CsPS3 [No. 71], As_S defect (5-fold site), 1 in 18
functional: HISS
calculated maximum gap around the Fermi energy: 1.720 eV
calculated HOMO-LUMO gap: 1.720 eV
total spin magnetic moment of the cell: 1 Bohr magnetons
highest spin magnetic moment among all atomic sites: 0.344 Bohr magnetons

AlIrMn2 [No. 216], neutral Mn_Ir defect, 32-atom cell, from the pure elements
functional: GGA-PBEsol
remark: doubtful
E_form: 1.03 eV

Co3Si [No. 194], Li_Si defect, 25% Li
functional: PBEsol+DMFT
maximum PM-phase persistent d-shell moment: 0.653 Bohr magnetons
highest instantaneous on-site magnetic moment of the d electrons: 1.536 Bohr magnetons

HfS2, Ti substituting for Hf in a sheet, 6.25% Ti
functional: r²SCAN
IP: 6.70 eV